DFT results

[r²SCAN] ordered Hf0.5Zr0.5Se2, sheet, biaxially strained in plane by +1%: conduction band minimum below the vacuum level = 5.07 eV
[RPBE] RuNiSi4 in R-3m, at a pressure of 9 GPa: calculated E_gap = 0.00 eV
[r²SCAN] delafossite-type CuTaN2, +0.8% isotropic strain within the (10-10) plane: lattice strain perpendicular to the (10-10) planes = -0.464 %
[CHGNet 0.3.0 (machine-learned potential)] ZnNi2O4 spinel, +2% biaxial strain in (111), no Poisson relaxation: strain energy Es = 3.378 meV atom⁻¹, average of the two in-plane principal stresses (tension taken as positive) = 4.065 GPa
[GGA-PBEsol] ZrTi2MoN4 in R3m, +2.4% isotropic strain within the (10-10) plane: lattice strain perpendicular to the (10-10) planes = -2.105 %
[r²SCAN] In2GaAlS6 in P-6m2, at a pressure of 0.5 GPa: electron band mass = 0.15 m_e
[r²SCAN] Ta2W2Mo3 in C2/m, -2.4% biaxial strain in (001), no Poisson relaxation: density of states N(E) averaged over approximately EF ± 0.2 eV = 0.417 states/eV per atom, strain energy Es = 38.14 meV atom⁻¹, average of the two in-plane principal stresses (tension taken as positive) = -16.14 GPa
[DFT-LDA] MgGeO3 in P4mm, at a pressure of 0.5 GPa (remark: doubtful): hole effective mass (harmonic mean over directions) = 1.143 m_e
[PBE+D3(BJ)] Sc2TeSe in P3m1, -0.8% biaxial strain in the (0001) plane (remark: doubtful: the average over energy may be far from the value at the Fermi level itself, and can even change the other way): density of states N(E) averaged over approximately EF ± 0.4 eV = 0.591 states/eV per atom
[PET-MAD-S 1.6 (machine-learned potential)] ScTaP2 in P6_3/mmc: Hill shear modulus = 77.20 GPa, Young's modulus (Voigt–Reuss–Hill average) = 194.7 GPa, elastic stiffness constant C11 = 229.2 GPa, elastic stiffness constant C12 = 82.11 GPa, elastic stiffness constant C13 = 101.0 GPa, elastic stiffness constant C33 = 194.9 GPa
[PET-MAD-S 1.6 (machine-learned potential)] MgZn2O3 in I-4m2, +0.5% isotropic strain within the (100) plane: V/N = 11.9 Å^3/atom
[GGA-PBE] ordered Hf0.25Zr0.75O2 in Amm2, +1.5% uniaxial deformation along [010]: electron band mass = 0.86 m_e
[r²SCAN+rVV10] HfSeS in P-3m1, +1.5% isotropic strain within the (0001) plane: calculated E_gap = 0.84 eV
[r²SCAN] ZrN in P6_3/mmc, -2% uniaxial deformation along [1-100] (remark: without LO-TO splitting): maximum zone-center phonon frequency (no LO-TO splitting) = 623 cm⁻¹
[GGA-PBEsol] TlSr2AsCl2 in P-6m2: ΔEf = -1.37 eV/atom
[WC] Hf4NbC5 in R-3m, on the lattice of Ta4NbC5: density of states N(E) averaged over approximately EF ± 0.2 eV = 0.222 states/eV per atom
[revTPSS] BaSnTi2O6 in P4mm (remark: doubtful: it includes the strain energy of another functional's geometry): ΔEf = -2.68 eV/atom
[PET-MAD-S 1.6 (machine-learned potential)] ordered Si0.5Ge0.5 in Cm, strained +3% in shear between [010] and [001]: strain energy Es = 2.691 meV atom⁻¹, shear component of the stress tensor = 1.317 GPa
[PET-OMat-S (machine-learned potential)] WSnS4 in Imma: ΔEf = -0.43 eV/atom
[LAK] Ge2ZrSnO6 in R3m: calculated E_gap = 2.68 eV
[B3LYP] YSc3GaN5 in I4mm: calculated direct band gap = 1.648 eV
[DFT-LDA] Mg3SeTe2 in P3m1: elastic stiffness constant C13 = 29.32 GPa, elastic stiffness constant C33 = 67.02 GPa, elastic stiffness constant C44 = 11.33 GPa, isotropic Poisson ratio (VRH) = 0.356, polycrystalline longitudinal sound velocity = 4.022 km s⁻¹, polycrystalline transverse sound velocity = 1.904 km s⁻¹
[r²SCAN+D3(BJ)] MoReS2Se2 in P-6m2, +1% biaxial strain in (0001), no Poisson relaxation: density of states N(E) averaged over approximately EF ± 0.2 eV = 0.556 states/eV per atom, strain energy Es = 1.996 meV atom⁻¹, average of the two in-plane principal stresses (tension taken as positive) = 1.649 GPa
[DFT-LDA] Cs2MgH2F2 in I4/mmm, +3% [001] uniaxial strain, lateral dimensions fixed: strain energy Es = 1.998 meV atom⁻¹, longitudinal stress in uniaxial tension (+) or compression (−) = 1.099 GPa
[GGA-PBEsol] CoAlNi in P3m1: V/N = 11.4 Å^3/atom
[GW (G0W0@PBE)] ordered Ge0.5Si0.5P in P3m1, at a pressure of 0.5 GPa: calculated E_gap = 1.43 eV
[r²SCAN] PbAl2ZrO6 in I-42m, at a pressure of 20 GPa: (V − V0)/V0 = -7.875 %
[DFT-LDA] SrAl2HfO6 in R32: electron band mass = 0.62 m_e
[PBEsol+U] Mn2TiMoO7 in Cm, fixed Mn2GeMoO7 cell: net magnetic moment μ = 0.91 μB/atom
[DFT-LDA] GeSb2S4 in R-3m (remark: doubtful: it includes the strain energy of another functional's geometry): relative energy vs. the I-4m2 polymorph = 124.2 meV atom⁻¹
[CHGNet 0.3.0 (machine-learned potential)] ScInO3 in R3c: B0 = 140 GPa
[GGA-PBEsol] LiAgGa2 in P2/m: density of states N(E) averaged over approximately EF ± 0.4 eV = 0.274 states/eV per atom